Simulation summary

Formula; Symmetry; System; Theory; Remark; Result
monoclinic scandium tantalum carbide (Sc2Ta3C4); C2/m; (001) surface, 6.9 Å thick; PBEsol; -; specific surface energy 1.83 J m-2
monoclinic Ag2BrCl3; Pm; -; LDA; -; calculated band gap 0.00 eV
trigonal PbSnGeBr6; P312; -; HSE06; doubtful: it includes the strain energy of another functional's geometry; mixing enthalpy with respect to P-31m Pb2GeBr6 and P-31m Sn2GeBr6 -0.184 meV atom⁻¹
rhombohedral potassium indium chloride (K3InCl6); R-3; neutral Cl vacancy (V(Cl)), calculated in a cell of 30 atoms; DD-RSH-CAM; -; "calculated max. energy gap near EF 3.306 eV; calculated E_LUMO − E_HOMO 3.148 eV; total spin moment per cell 1 μ_B; maximum site-projected spin moment 0.318 μ_B"
monoclinic intermetallic Fe5Rh; C2/m; -; r²SCAN; -; total magnetic moment per atom 2.46 μB/atom
orthorhombic gallium aluminum sulfide (GaAlS3); Pnma; (010) surface, 5.3 Å thick; HSE06; -; calculated band gap 3.31 eV
monoclinic SnGeSeTe; Pm; 2D sheet, 1L nanosheet; r²SCAN+rVV10; -; cleavage energy 0.53 J m-2
orthorhombic intermetallic Fe5Pt2Ni; Pbam; neutral Ni vacancy (V(Ni)), calculated in a cell of 32 atoms; PBEsol+DMFT; -; "maximum long-time d-shell magnetic moment in the paramagnetic phase 2.489 μ_B; largest instantaneous d-electron local moment 2.752 μ_B"
triclinic calcium rhodium arsenide (Ca2Rh2As); P-1; P substituting for As (P(As)), 1 in every 6 substituted; r²SCAN; -; "cell parameter a 5.616 angstrom; b-axis length 5.616 angstrom; unit-cell edge length c 7.530 angstrom; mean dopant–neighbour distance over the 4 closest atoms 2.317 angstrom; relative variation of the volume per atom -0.508 %"
monoclinic intermetallic FeCo7Ni4; Cm; Cu substituting for Ni (Cu(Ni)) (next to 3 Co, 2 Fe and 7 Ni), 1 in every 12 substituted; LDA; -; "electronic density of states near the Fermi level (within about 0.4 eV) 1.218 states/eV per atom; spin polarization P close to the Fermi level -45.50 %; total spin moment per cell 47.32 μ_B; maximum site-projected spin moment 2.473 μ_B"
rhombohedral intermetallic Ru2Co5; R-3m; -; AM05; -; "electronic density of states near the Fermi level (within about 0.2 eV) 1.312 states/eV per atom; spin polarization P close to the Fermi level -39.73 %; maximum site-projected spin moment 1.663 μ_B"
Cd5OS4; I-4m2; P substituting for S (site 2 of 2), 1 in 12; r²SCAN; -; substitutional energy 2.59 eV
orthorhombic GeSi5; Pmn21; N substituting for Ge (N(Ge)), 1 in every 4 substituted; LDA; -; substitutional energy 0.49 eV
cubic intermetallic Pd4Al (001) surface; P213; 13.2 Å thick; r²SCAN; -; specific surface energy 1.70 J m-2
monoclinic silver chromium titanium sulfide (AgCrTiS4); P2/m; -; PBEsol; -; maximum site-projected spin moment 2.531 μ_B
hexagonal yttrium gold silicide (YAuSi); P63/mmc; neutral Si vacancy (V(Si)), calculated in a cell of 24 atoms; HISS; -; electronic density of states near the Fermi level (within about 0.4 eV) 0.351 states/eV per atom